crystal  case  theory  length of lattice vector a [Å]  b lattice parameter [Å]  average distance from each atom to its closest neighbor [Å]  distance between the outermost atomic planes [Å]
AgBSe2  (110) thin film, about 8 Å thick (on the ordered crystal's own axes)  DFT-PBEsol  6.117  6.117  2.145  7.390